First-principles data

Q: What does r2SCAN+U give for RbBiCoF6 in P3?
A: The calculated band gap is 3.85 eV.

Task: estimate the r2SCAN meta-GGA result for cubic LaYZnAl in F-43m.
Answer: calculated band gap 0.00 eV

Task: estimate the HSE06 hybrid DFT result for monoclinic Cs3UPu2Se6 in C2/m.
Answer: calculated band gap 0.88 eV

Task: estimate the HSE06 hybrid DFT result for RbAu4TlP2 in I-4.
Answer: calculated band gap 1.37 eV

Q: What does GW (G0W0 from r2SCAN) give for C4H6ClLiO6 in P-1?
A: The calculated band gap is 9.44 eV.

Task: estimate the HSE06 hybrid DFT result for monoclinic Na2MnVSe4 in P2/m.
Answer: calculated band gap 0.00 eV

Q: What does HSE06 hybrid DFT give for cubic Cs2NaPmCl6 in Fm-3m (remark: 4f levels left out)?
A: The calculated band gap is 6.35 eV.

Q: What does HSE06 hybrid DFT give for orthorhombic LiPrHf2N4 in Cmcm (remark: 4f levels left out)?
A: The calculated band gap is 0.81 eV.